First-principles data

Formula & Space group & Case & Theory & Remark & Result \\
\hline
LaTi2Si2N & No. 139 & - & PBEsol & doubtful: the average over energy may be far from the value at the Fermi level itself, and can even change the other way & electronic DOS in a window of about ±0.2 eV centered on the Fermi energy 0.947 states/eV per atom \\
Hf2ZrNi & No. 123 & - & rSCAN & - & electronic DOS in a window of about ±0.2 eV centered on the Fermi energy 0.855 states/eV per atom; Fermi velocity averaged over the Fermi surface 3.228 10⁵ m/s \\
IrPtGe & P-62m & - & TM & - & electronic DOS in a window of about ±0.2 eV centered on the Fermi energy 0.797 states/eV per atom \\
Nb2RuMo4 & No. 160 & - & optB86b-vdW & - & electronic DOS in a window of about ±0.2 eV centered on the Fermi energy 0.775 states/eV per atom \\
HfTiGa2 & No. 123 & - & LDA & - & electronic DOS in a window of about ±0.2 eV centered on the Fermi energy 0.646 states/eV per atom; Fermi velocity averaged over the Fermi surface 4.874 10⁵ m/s \\
YAu2Si2 & No. 139 & - & HSE06 & - & electronic DOS in a window of about ±0.2 eV centered on the Fermi energy 0.188 states/eV per atom \\
Ag3Bi & No. 59 & on the lattice of Ag3Sb & rSCAN & - & electronic DOS in a window of about ±0.2 eV centered on the Fermi energy 0.260 states/eV per atom \\
Ta3ZrW2 & No. 123 & - & PBEsol & - & electronic DOS in a window of about ±0.2 eV centered on the Fermi energy 0.966 states/eV per atom; Hill-averaged shear modulus G_H 64.41 GPa; polycrystalline Young's modulus (Hill) 174.3 GPa; C11 319.5 GPa; C12 148.3 GPa; C13 144.0 GPa \\